Simulation summary

According to r2SCAN, the (100) surface of Pt5Ag4 (space group I4/mmm) (8.5 Å film) has a γ_surf of 1.8 J m-2.
At the PBEsol level, a Fe_Pb center in α-lead dioxide (dopant: Fe, 12.5%) (remark: doubtful: the moment doesn't fit the electron count, so bands are partly filled on this k-mesh) shows a total spin magnetic moment of the cell of 2.495 μ_B and a highest spin moment of any atom of 1.874 μ_B.
At the HSE06 level, a Zn_Al center (5-fold site) in La2Ag2Al3 (space group C2/m) (1 of 12 replaced) shows an energy of substitution of 0.3 eV.
According to PET-MAD-S 1.6 (machine-learned potential), a Pb_Mg center in Heusler MgNi2In (1 of 8 replaced) has an energy of substitution of 1.4 eV.